Simulation summary

AlBr<sub>5</sub>Cs<sub>2</sub> [No. 123]; DFT (r2SCAN); formation energy -1.8 eV/atom
AuSbSe2 [R-3m]; PET-OMat-S (machine-learned potential); formation energy -0.1 eV/atom